Computed values

Within MACE-MPA-0 (machine-learned potential), tetragonal Zr8As3P (space group I4mm, tetragonal) is found to have a shear sound speed (polycrystalline) of 2.977 km/s and a Debye temperature derived from elastic moduli of 372.0 K.

rhombohedral Ga3AlInCuO8 (space group R3m, rhombohedral) was studied in MACE-MPA-0 (machine-learned potential), where its shear sound speed (polycrystalline) equals 3.214 km/s and its Debye temperature derived from elastic moduli equals 481.7 K.

Zn3CdSb8 (space group P1) was studied in PET-OMat-S (machine-learned potential), where its shear sound speed (polycrystalline) equals 1.840 km/s and its Debye temperature derived from elastic moduli equals 189.1 K.

Within DFT (PBEsol), monoclinic magnesium cadmium zinc telluride (MgCdZn2Te4) (space group Cm, monoclinic) is found to have a shear sound speed (polycrystalline) of 1.808 km/s and a Debye temperature derived from elastic moduli of 192.7 K.